DFT results

cubic Rh₇Pd (space group Fm-3m, no. 225), Cd incorporated on the Pd sublattice (Cd_Pd), 1 in 4
functional: DFT-PBEsol
density of states within about 0.4 eV of the Fermi level: 1.479 states/eV per atom

monoclinic Ag₂SnBiTe₄ (space group P2/m, no. 10)
functional: DFT-r2SCAN
density of states within about 0.4 eV of the Fermi level: 0.274 states/eV per atom

trigonal Ag₅Cu (space group P-3m1, no. 164)
functional: r2SCAN+rVV10
density of states within about 0.4 eV of the Fermi level: 0.239 states/eV per atom

trigonal Nb₂W₂Mo₃C₇ (space group P3m1, no. 156), P incorporated on the C sublattice (P_C) (site 1 of 7), 14.3% P
functional: DFT-HSE06
density of states within about 0.4 eV of the Fermi level: 0.256 states/eV per atom